DFT results

r2SCAN+rVV10, quasi-harmonic to first order gives cubic CrCd3Al28Sb32 (P-43m) an average linear thermal expansion coefficient at room temperature (dispersion-corrected r2SCAN) of 4.3 ppm/K, an average linear thermal expansion coefficient from 300 to 1000 K calculated with r2SCAN of 4.9 ppm/K, a Grüneisen γ (300 K, r²SCAN) of 0.54 and a thermal pressure coefficient αK_T at room temperature calculated with r²SCAN of 0.70 MPa/K. r2SCAN+rVV10, quasi-harmonic to first order predicts that orthorhombic CuZn10Mn13Te24 (C222) has an average linear thermal expansion coefficient at room temperature (dispersion-corrected r2SCAN) of 5.5 ppm/K, an average linear thermal expansion coefficient from 300 to 1000 K calculated with r2SCAN of 5.9 ppm/K, a Grüneisen γ (300 K, r²SCAN) of 0.56 and a thermal pressure coefficient αK_T at room temperature calculated with r²SCAN of 0.76 MPa/K. r2SCAN+rVV10, quasi-harmonic to first order predicts that tetragonal CdAl30SiSb32 (P-42m) has an average linear thermal expansion coefficient at room temperature (dispersion-corrected r2SCAN) of 4.4 ppm/K, an average linear thermal expansion coefficient from 300 to 1000 K calculated with r2SCAN of 5.0 ppm/K, a Grüneisen γ (300 K, r²SCAN) of 0.56 and a thermal pressure coefficient αK_T at room temperature calculated with r²SCAN of 0.72 MPa/K. r2SCAN+rVV10, quasi-harmonic to first order gives tetragonal Cu4Mn13Al11Te32 (P-4) an average linear thermal expansion coefficient at room temperature (dispersion-corrected r2SCAN) of 5.6 ppm/K, an average linear thermal expansion coefficient from 300 to 1000 K calculated with r2SCAN of 6.1 ppm/K, a Grüneisen γ (300 K, r²SCAN) of 0.51 and a thermal pressure coefficient αK_T at room temperature calculated with r²SCAN of 0.67 MPa/K.